We ran RPBE//rev-vdW-DF2 on HCHO adsorbed on Mo(110) with a precoverage of 2.9 (CH3)3CN nm⁻² (supercell area of 1.75 nm²) (remark: the same calculation in rev-vdW-DF2 missed its lab check on clean surfaces; the clean surface's cell may differ in width) and found that its shift in adsorption energy vs. the clean surface (positive if weaker) is 0.49 eV. When TaI5/Al3Ta(110) (Al termination, CH3CH(CH2)CH3 precoverage 3.6 nm⁻²) (supercell area of 1.4 nm²) is calculated with optB88-vdW//rev-vdW-DF2 (remark: the same calculation in rev-vdW-DF2 missed its lab check on clean surfaces; the layer rearranges into a higher form than its reference, and a lower one may exist; an adsorbed state may be short-lived; it binds differently on the clean surface), the shift in adsorption energy vs. the clean surface (positive if weaker) is 1.79 eV. We ran rev-vdW-DF2 on Ir(hfac)(CO)2 adsorbed on Ir(111) precovered with 15.5 Zn per nm² (1.61 nm² cell, hfac: hexafluoroacetylacetonate) (remark: this method missed its lab check on clean surfaces; it binds differently on the clean surface) and found that its shift in adsorption energy vs. the clean surface (positive if weaker) is 1.75 eV. We ran rev-vdW-DF2 on atomic H adsorbed on Ru(10-15) precovered with 1.2 cymene per nm² (1.69 nm² cell, cymene: p-cymene) (remark: this method missed its lab check on clean surfaces; the clean surface's cell may differ in width) and found that its shift in adsorption energy vs. the clean surface (positive if weaker) is -0.29 eV. When Ni(CH2CHCH2)Cp adsorbed on Si-terminated NiSi2(111) precovered with 5.2 CH2CHCH2 per nm² (supercell area of 1.15 nm²) is calculated with RPBE//rev-vdW-DF2 (remark: the same calculation in rev-vdW-DF2 missed its lab check on clean surfaces; the search may have missed a lower arrangement of the layer; it binds differently on the clean surface), the shift in adsorption energy vs. the clean surface (positive if weaker) is 0.90 eV. We ran rev-vdW-DF2 on HI/θ-CuAl2(001) (Al termination, I precoverage 6.8 nm⁻²) (supercell area of 1.46 nm²) (remark: this method missed its lab check on clean surfaces; an adsorbed state may be short-lived) and found that its shift in adsorption energy vs. the clean surface (positive if weaker) is 0.08 eV. When Rh(MeCp)(chd) adsorbed on Rh(211) precovered with 7.9 NH per nm² (1.78 nm² cell, chd: 1,3-cyclohexadiene) is calculated with rev-vdW-DF2 (remark: this method missed its lab check on clean surfaces; an adsorbate's ring lies on the surface, and has nearly left its metal; it binds differently on the clean surface), the shift in adsorption energy vs. the clean surface (positive if weaker) is 2.15 eV. When SiH3N(CH3)2* on Ni/Si-terminated NiSi(111) precovered with 2.6 PF3/nm² (supercell area of 1.16 nm²) is calculated with rev-vdW-DF2 (remark: this method missed its lab check on clean surfaces; the layer rearranges into a higher form than its reference, and a lower one may exist; an adsorbed state may be short-lived; it may split as it lands; it binds differently on the clean surface), the shift in adsorption energy vs. the clean surface (positive if weaker) is 0.02 eV. When Si2H6 adsorbed on a CoSi2(111) slab, Si-terminated and precovered with 3.4 EtCp per nm² (supercell area of 1.49 nm²) is calculated with rev-vdW-DF2 (remark: this method missed its lab check on clean surfaces; the layer has a lower arrangement that the search missed; the clean surface's cell may differ in width), the shift in adsorption energy vs. the clean surface (positive if weaker) is -0.02 eV. We ran optB88-vdW//rev-vdW-DF2 on SiH2I2 adsorbed on Si-terminated tetragonal MoSi2(112) precovered with 3.6 (Cp) per nm² (supercell area of 1.65 nm²) (remark: the same calculation in rev-vdW-DF2 missed its lab check on clean surfaces; the search may have missed a lower arrangement of the layer; the clean surface's cell may differ in width) and found that its shift in adsorption energy vs. the clean surface (positive if weaker) is 0.15 eV. We ran r²SCAN+rVV10//rev-vdW-DF2 on RuH2(PF3)4 adsorbed on the Al-terminated RuAl(100) surface precovered with 14.9 Al atoms/nm² (supercell area of 1.61 nm²) (remark: the same calculation in rev-vdW-DF2 missed its lab check on clean surfaces; an adsorbed state may be short-lived; the layer is metastable) and found that its shift in adsorption energy vs. the clean surface (positive if weaker) is 0.04 eV. When SiH3SiH2SiH2 adsorbed on Si-terminated Mo3Si(110) precovered with 14.8 F per nm² (1.35 nm² cell) is calculated with rev-vdW-DF2 (remark: this method missed its lab check on clean surfaces; the surface itself rearranges; the layer rearranges into a lower form than its reference; an adsorbate has partly split; the layer has a lower arrangement that the search missed; may include a further rebuilding of the surface), the shift in adsorption energy vs. the clean surface (positive if weaker) is 1.60 eV.